Simulation summary

RbLiTeO₃·2H₂O in P1 by DFT (r2SCAN) -> mean phonon frequency (Rb) 68 cm-1, mean phonon frequency (Li) 428 cm-1, mean phonon frequency (H) 1677 cm-1, mean phonon frequency (Te) 169 cm-1, mean phonon frequency (O) 379 cm-1
Al₂Si₂O₇ in C2/c by DFT (r2SCAN) -> vibrational free energy (50 K) 100 meV/atom, vibrational free energy (100 K) 100 meV/atom, vibrational free energy (200 K) 95 meV/atom, vibrational free energy (298 K) 86 meV/atom, vibrational free energy (600 K) 27 meV/atom, vibrational free energy (1000 K) -102 meV/atom